{"compound": "Ti7WCu8", "space_group": "Amm2, #38", "system": "neutral V(Ti) center (site 5 of 5), simulation box of 32 atoms", "method": "r²SCAN+SOC", "density of states within about 0.4 eV of the Fermi level [states/eV per atom]": 0.590}
{"compound": "Y6As5S", "space_group": "C2/m", "system": "neutral Y vacancy (site 1 of 2), 36-atom cell", "method": "HSE06", "density of states within about 0.4 eV of the Fermi level [states/eV per atom]": 0.081}
{"compound": "Li2CdGe", "space_group": "Fm-3m, #225", "method": "LAK", "density of states within about 0.4 eV of the Fermi level [states/eV per atom]": 0.243}
{"compound": "TiSnPt2Se8", "space_group": "P-1, #2", "method": "optB88-vdW", "density of states within about 0.4 eV of the Fermi level [states/eV per atom]": 0.307}
{"compound": "Mn3FeCo10", "space_group": "Pm, #6", "method": "PBEsol", "density of states within about 0.4 eV of the Fermi level [states/eV per atom]": 1.321, "spin polarisation near the Fermi level [%]": -31.27, "largest spin moment on one atom [μB]": 1.653, "energy of mixing from Mn2Co5 and Fe2Co5 in the R-3m structure [meV/atom]": -7.062}
{"compound": "TaW2Mo", "space_group": "Immm, #71", "method": "PBEsol", "density of states within about 0.4 eV of the Fermi level [states/eV per atom]": 0.438}
{"compound": "Mn5Co6Si", "space_group": "Immm, #71", "system": "neutral Si(Mn) center (site 1 of 3), simulation box of 24 atoms", "method": "r2SCAN", "density of states within about 0.4 eV of the Fermi level [states/eV per atom]": 0.513, "spin polarisation near the Fermi level [%]": 68.94, "net spin moment of the cell [μB]": 39, "largest spin moment on one atom [μB]": 3.272}
{"compound": "Y6Te3Se2", "space_group": "C2/m, #12", "system": "S(Se) center, 1/6 substitution", "method": "r²SCAN+SOC", "density of states within about 0.4 eV of the Fermi level [states/eV per atom]": 0.568}
{"compound": "ZrTiSn2S8", "space_group": "P2/m", "system": "Sb substituting for S (next to 2 Sn and 1 Zr), 1 in 16", "method": "rVV10", "density of states within about 0.4 eV of the Fermi level [states/eV per atom]": 0.253}
{"compound": "Mg5Zn", "space_group": "R32, #155", "system": "neutral V(Mg) center (next to 10 Mg and 2 Zn), simulation box of 48 atoms", "method": "HSE06", "remark": "doubtful", "density of states within about 0.4 eV of the Fermi level [states/eV per atom]": 0.286}
{"compound": "Nb3Mo", "space_group": "P4/mmm, #123", "system": "neutral V(Nb) center (next to 8 Nb), simulation box of 32 atoms", "method": "r²SCAN+rVV10", "density of states within about 0.4 eV of the Fermi level [states/eV per atom]": 1.013}
{"compound": "HfZr5C5", "space_group": "P-1, #2", "system": "neutral V(Zr) center (site 1 of 3), simulation box of 33 atoms", "method": "PBEsol", "density of states within about 0.4 eV of the Fermi level [states/eV per atom]": 0.357}